crystal; space group; system; theory; ¹¹⁵In nuclear quadrupole coupling constant [MHz]; Voronoi atomic spin population ρ [electrons]
InGaZnO4; P2/m, monoclinic; N_O-Va_In pair, Ga and Zn ordered in rows, charge +1, spin 1/2, on the In site with 6 O at a mean 2.19 Å and the O site with 1 Ga and 3 In at a mean 2.15 Å, about C1 symmetry, nucleus: In with 6 O at 2.08 to 2.44 Å, 3.32 Å from the atom with the most spin; r2SCAN on HSE06 geometries; 255; 0.011